With linear response in r²SCAN, we obtain for Li5Ca3Zn2 (P4/mbm) an electron-phonon coupling parameter λel-ph of 0.40.